DFT results

When a bilayer of α-In2Se3-type Al2Se3 (fourfold side down) in AbBcA AbBcA stacking (atomic planes listed from the bottom, A/B/C for anions and a/b/c for cations) is calculated with rev-vdW-DF2 (remark: not checked against measurements; rough, as the gap is nearly or fully closed; sensitive to the choice of valence shells), the relative stacking energy, referenced to AbBcA BcCaB is 74.81 meV per unit cell and the d_int (distance between the layers' facing atomic planes) is 3.878 Å.

We ran DFT-LDA on a bilayer of α-In2Se3-type In2Te3 (fourfold side down) midway between AbBcA BcCaB and AbBcA CaAbC stacking (atomic planes listed from the bottom, A/B/C for anions and a/b/c for cations) (remark: not checked against measurements; rough, as the gap is nearly or fully closed; a layer's own planes slip at some shifts, so it may keep its form only by symmetry) and found that its relative stacking energy, referenced to AbBcA BcCaB is 48.08 meV per unit cell, its d_int (distance between the layers' facing atomic planes) is 3.157 Å and its out-of-plane potential difference (top minus bottom, in vacuum) is -1469.8 mV.